Simulation summary

Calculations on Cs2O8IBr in I-4m2 with SevenNet-0+D3(BJ) (machine-learned potential) (remark: doubtful: the cell and its end members may not have kept one structure) yield an energy of mixing from CsO4Br and CsO4I in the I41/amd structure of 5.771 meV/atom.